DFT results

r2SCAN+U gives the (100) surface of CaBi2O4 (C2/m) an ionization energy of 4.76 eV.
r2SCAN+U gives the (01-12) face of CuBe4AlO6 (R-3m) an ionization energy of 5.09 eV.
r2SCAN predicts that the (10-1) face of Na2In2Te3 (C2/m) has an ionization energy of 4.70 eV.
r2SCAN predicts that the (11-20) face of magnesium sulfite (MgSO3) (R-3) has an ionization energy of 6.58 eV.